DFT results

LaVS4 (space group P21/c) was studied in r2SCAN+rVV10, where its formation energy equals -1.5 eV per atom.

Ni2Sb2Te5 (space group Cm, #8) was studied in r2SCAN+rVV10, where its exfoliation energy equals 32.4 meV/Å².

Sc4MoB4O3 (space group P-3m1) was studied in r2SCAN, where its calculated band gap equals 0.0 eV.

eta-TiNi3 (space group P63/mmc, #194) was studied in r2SCAN, where its density equals 8.17 g/cm³, its energy above competing phases equals -98 meV/atom, its cohesive energy equals 5.13 eV/atom and its states at Fermi level equals 0.17 per eV per atom.

Pd2Se3 (space group P-31m, #162) (spin-unpolarized) was studied in r2SCAN+rVV10, where its formation energy equals -0.3 eV per atom.

Bi2Mg9Te6 (space group I213, #199) was studied in r2SCAN+rVV10, where its density equals 4.34 g/cm³, its energy above competing phases equals 139 meV/atom and its cohesive energy equals 2.82 eV/atom.

VCr2P3 (space group P63/mcm, #193) (double counting: fixed, bands: pbesol, kelvin: 600) was studied in PBEsol+DMFT at 600 K with a fixed double counting, where its magnetic ions' share of the states at the poorer edge of the gap by DMFT, taken as 0 if there is no gap or a wide band sets it equals 0.00 %.

Within r2SCAN+U, Y2NiSiO6 (space group Pca21) is found to have a density of 4.97 g/cm³ and an energy above competing phases of 100 meV/atom.

Within r2SCAN, Hf2Mn3SiH3 (space group R3m) is found to have a largest atomic moment of 1.87 μB, a magnetisation of 0.00 T, a size of the spin polarisation at Fermi level of 0.00 % and a lead of parallel spins over the best other order of -34 meV per magnetic atom.

Within r2SCAN, W2MoSi3 (space group P4/nmm, #129) is found to have a net magnetic moment of 0.0 μB per atom.

Ca3Fe2C2H (space group I-4m2, #119) was studied in r2SCAN, where its net magnetic moment equals 0.0 μB per atom.

Within r2SCAN+rVV10, Mg2Sc2Se5 (space group C2/m) is found to have a calculated least direct gap of 1.94 eV.

In2SiSe5 (space group P21/c, #14) was studied in r2SCAN+rVV10, where its net magnetic moment equals 0.0 μB per atom.

Within PBEsol, FeBeB2 (space group Amm2, #38) is found to have a shear modulus of 129 GPa and a Young's modulus of 330 GPa.

Within r2SCAN, Sr3Ni2H9 (space group P-3m1, #164) is found to have a formation energy of -0.5 eV per atom.

Within r2SCAN, a (100)-oriented surface of Cu3Ti2TaO8 (space group C2, #5) is found to have a surface energy of 0.7 J/m².